| Formula | Case | Theory | Remark | Mean energy of the majority-spin W d level in the conduction band (above the valence band edge) [eV] | Bottom of the majority-spin W d level in the conduction band (above the valence band edge) [eV] | Top of the majority-spin W d level in the conduction band (above the valence band edge) [eV] | Filling of the majority-spin W d level in the conduction band [%] | Share on W of the majority-spin W d level in the conduction band [%] |
|---|---|---|---|---|---|---|---|---|
| SnO2 (space group P42/mnm) with 2.08% of the Sn atoms replaced by W (5.7×10²⁰ cm⁻³) | regularly spaced neutral dopants, constrained to the pristine r2SCAN cell, no SO coupling | r²SCAN | not checked against measurements | 3.21 | 3.05 | 3.40 | 0.0 | 62 |